DFT results

revPBE+D3(BJ) gives Ca3CTe (Pm-3m, no. 221) a formation enthalpy of -0.71 eV per atom. DFT (r2SCAN) gives MgCd5O6 (P3m1) (remark: doubtful: it includes the strain energy of another functional's geometry) a formation enthalpy of -1.42 eV per atom. DFT (r2SCAN) predicts that Ga2NAs (Pmn2_1, no. 31) (remark: doubtful: it includes the strain energy of another functional's geometry) has a formation enthalpy of -0.24 eV per atom. DFT (PBE) gives Ti3CN2 (P2_1/m, no. 11) a formation enthalpy of -1.48 eV per atom.